Calculations on regular O site near the interface between amorphous InGaZnO4 and amorphous SiO2 on top of it (4.2 Å into the amorphous InGaZnO4 from interface 1, total charge +1, reaction: O-H → H on another O, sought towards the channel's middle) with r2SCAN + harmonic transition-state theory (remark: one path at one site in one model; only H's modes are counted, with one too many at the saddle; no tunnelling; not checked against measurements) yield a H/D KIE for the reverse step at 125 °C of 2.6 and a H/D KIE for the reverse step at 400 °C of 1.7.
Calculations on the reaction Cl* + H* → HCl(g) (recombinative desorption) at the two atoms of one dimer (Si-Cl and Si-H) on otherwise H-covered Si(001)-2×1, with one P atom just under the site (2.36 nm² cell) with rev-vdW-DF2//r2SCAN+rVV10 (remark: r2SCAN+rVV10 missed its lab check on barriers) yield a forward reaction barrier, E_a,fwd of 1.94 eV, a reverse barrier from the adsorbed products of 0.12 eV and an overall energy barrier including desorption (largest rise from any state to a later one) of 1.99 eV.
Calculations on interstitial H in a Mo(110)/m-HfO2(010)/Mo(110) stack (3.2 Å inside the electrode from interface 1, 9.4×10¹³ per cm²) with HSE06 (remark: one site in one model; only its sign was checked against measurements) yield a change in electron barrier height, ΔΦ_B,n (positive = higher EWF) of -0.03 eV.
Calculations on a substrate-free alpha-Al2O3 film (R-3c corundum) with (10-10) orientation and 12 layers of cations (indexed on a 4.8 × 4.8 × 13.0 Å cell, with 3 HCl taken up on each face per 62 Å² cell) with r2SCAN+rVV10 (remark: not checked against measurements) yield a longitudinal surface stress along the 4.75 Å edge of the surface cell (negative if compressive) of -1.25 N/m, a tension-positive surface stress at right angles to the cell's 4.75 Å side of -2.41 N/m and an absolute value of the shear surface stress τ_xy with x parallel to the 4.75 Å lattice vector of 0.32 N/m.